| formula | symmetry | case | theory | remark | result |
|---|---|---|---|---|---|
| unpassivated W(110) surface | - | reaction W(CO)5* → W(CO)4* + CO* (further dissociation; following W(CO)6 → W(CO)5* + CO*; the grafted W is bonded to four W of the surface), cell cross-section 1.13 nm² parallel to the surface | transition-state theory on rev-vdW-DF2//r2SCAN+rVV10 | not checked against measurements | log10 of the rate constant in s⁻¹ from the start of the path at 100 °C 9.3; log10 of the rate constant in s⁻¹ from the start of the path at 200 °C 10.1; log10 of the rate constant in s⁻¹ from the start of the path at 300 °C 10.6; log10 of the rate constant in s⁻¹ from the start of the path at 400 °C 10.9 |
| gaseous CHI3 | - | name: triiodomethane | G0W0@ωB97X-D3(BJ)//ωB97X-D3(BJ) | - | IE of occupied level 7, numbered from the top with degenerate levels merged 19.4 eV |
| a-SiO₂ with 4.1 F atoms/nm² | - | etch step (*O)SiF3 + COF2(g) → *OCOF + SiF4(g) (COF2 breaking the last Si-O back bond; once the site has reacted with 2 HF), initial d(Si-F) = 1.56, 1.57, 1.57 Å and d(Si-O) = 1.60 Å at the reacting Si, 1.60 Å bond broken, cell area 1.45 nm² | r2SCAN+rVV10 | one patch of a glass that a learned potential made; one site of one small amorphous model; the surface is metastable, as it has a lower form | bond length d_O–C in the product for the bond formed in the reaction 1.33 Å |
| tetragonal SrTiO3 | I4/mcm | vacancy of Sr, net spin 1 μB at charge -1 and 0 μB at charge -2 | DD-r2SCAN | one charge is never the lowest (negative U); depends on the cell's size; the host itself traps this carrier about as well; may include a distortion of the host itself | (-1/-2) charge transition level above the VBM 0.54 eV; (-1/-2) charge transition level below the CBM 3.21 eV |
| clean GaAs(111)A-2×2 | - | reaction Sb(CH3)3(g) → Sb(CH3)2* + CH3* (dissociative adsorption; Sb(CH3)2 goes to the Ga atom and CH3 to the As atom) at two bonded surface atoms (bare Ga and bare As), 1.66 nm² cell | r2SCAN+rVV10 | not checked against measurements | E_ads before reaction (negative = bound) -0.81 eV; ΔE_rxn from the separated reactants to the product -0.24 eV |
| gallium zinc oxide (amorphous, 2 Ga per 1 Zn) | - | O atom (bonded to 1 Ga and 2 Zn; 2.78 Å from the defect) at an O vacancy holding two H (charge +2; as one H on metal and a hydroxyl; the missing O was bonded to 2 Ga and 1 Zn; nearest metals Ga at 1.8 Å, Ga at 1.9 Å, Zn at 3.2 Å, Ga at 3.4 Å and Ga at 3.5 Å) | HSE06 on r2SCAN geometries | such values missed their lab check; a learned potential made the glass | NQCC C_Q for ¹⁷O 4.97 MHz |
| polar orthorhombic (Pca21) HfO₂ with Sr on 6.25% of the cation sites and compensating vacancies on 3.12% of the O sites | - | epitaxially strained to the (001) plane of the polar phase at -2% biaxial strain, in its own lowest-energy orientation, single Hf₃₀Sr₂O₆₂ SQS | PBEsol | not checked against measurements | shortest lattice parameter of the pseudocubic cell 4.922 Å; pseudocubic lattice parameter bpc, with apc ≤ bpc ≤ cpc 5.149 Å; maximum pseudocubic lattice parameter 5.278 Å |
| CO-precovered Ru(0001) (7.9 CO per nm²) with adsorbed RuCl₂(CO)₃ | - | 1.02 nm² of surface per periodic cell | RPBE//rev-vdW-DF2 | the same calculation in rev-vdW-DF2 missed its lab check on clean surfaces | ΔE_ads (negative for stable adsorption) 1.30 eV |
| *CH₃OH → *CH₃O + *H on CO*-precovered Mo(110), 12.5 CO* nm⁻² | - | 1.12 nm² of surface per periodic cell | harmonic transition-state theory on r2SCAN+rVV10//rev-vdW-DF2 | the same calculation in rev-vdW-DF2 missed its lab check on clean surfaces' barriers | 200 °C forward rate constant, log10(k/s⁻¹) 8.3; 300 °C forward rate constant, log10(k/s⁻¹) 9.1; 400 °C forward rate constant, log10(k/s⁻¹) 9.6; log10 of the reverse reaction rate per site in s⁻¹ at unit coverages and 300 °C -2.3 |
| the second transition state in the aqueous cleavage of the Si-N bond of SiF3-N(SiH3)2 (a cluster model of silicon nitride) by water | - | 1 further explicit water, in pure water, associative path; at this point: 2 H transfers | B3LYP-D4/C-PCM | - | r(Si–N_leaving) 1.803 Å; imaginary frequency magnitude 315 cm⁻¹ |
| a single Co adatom on Ta(100) | - | - | transition-state theory on RPBE with r2SCAN+rVV10's prefactor | the same calculation in r2SCAN+rVV10 missed its lab check on barriers | single-path hopping rate in the most favorable direction at 25 °C 3.4e-10 s⁻¹; single-path hopping rate in the most favorable direction at 100 °C 8.7e-06 s⁻¹; single-path hopping rate in the most favorable direction at 250 °C 0.92 s⁻¹; single-path hopping rate in the most favorable direction at 400 °C 560 s⁻¹ |
| amorphous phase of In-Ga-Zn-O with 3:1:1 cation stoichiometry | - | O atom (bonded to 1 In, 1 Ga and 2 Zn; 3.01 Å from the defect) at an O vacancy holding one H (charge +1; as H on metal; the missing O was bonded to 3 In; nearest metals In at 2.0 Å, In at 2.1 Å, In at 2.3 Å, Zn at 2.8 Å and Ga at 3.3 Å) | r²SCAN | not checked against measurements; a learned potential made the glass; includes a lasting rearrangement of the glass; without the cell's charged background, about 0.2 eV higher per unit of positive charge; with the core hole its sign may differ | initial-state ΔBE(O 1s) vs. the O mean in the defect-free film 0.17 eV; defect-induced initial-state shift in the O 1s binding energy of the same atom 0.11 eV |